crystal  space group  method  magnetic moment [Bohr magnetons per atom]
Al3Y4  P6/mmm  DFT (r2SCAN)  0.0
O8Se2TlV  C2/m  DFT (r2SCAN)  0.0
HfCo6Zn5  Cmmm  DFT (r2SCAN)  0.0
V6CrSn  Pm-3  DFT (r2SCAN)  0.0
FePd14Zn  Amm2  DFT (r2SCAN)  0.5
FrMnP  P4/nmm  r2SCAN+rVV10  0.0
MgCrSiO5  C2/c  r2SCAN+U  0.0
ScMn3Rh3P4  P-6m2  DFT (r2SCAN)  0.0
BaCoSn3  I4mm  DFT (r2SCAN)  0.0
Br6CuMo  R-3  r2SCAN+U+rVV10  0.1
Ge2MnO7Ra2  P-421m  r2SCAN+U  0.0
AgBrCl3Rb2  Amm2  r2SCAN+rVV10  0.0
CrMnPtZn  F-43m  DFT (r2SCAN)  0.2
Ba8Cu2Rh  C2/m  r2SCAN+rVV10  0.1
CuFePt3  C2/c  DFT (r2SCAN)  0.8
Hf6NiRu5  Immm  DFT (r2SCAN)  0.0